[r²SCAN] monoclinic In4NbHf7 (Cm) (remark: doubtful: the cell and its end members may not have kept one structure): mixing energy relative to Nb2In and Hf2In in the Cmcm structure = -0.584 meV atom⁻¹
[r²SCAN] monoclinic In4Nb3Hf5 (Cm) (remark: doubtful: the cell and its end members may not have kept one structure): mixing energy relative to Nb2In and Hf2In in the Cmcm structure = 11.79 meV atom⁻¹
[MACE-MPA-0 (machine-learned potential)] HfNb3In2 (P1) (remark: doubtful: the cell and its end members may not have kept one structure): mixing energy relative to Nb2In and Hf2In in the Cmcm structure = 8.765 meV atom⁻¹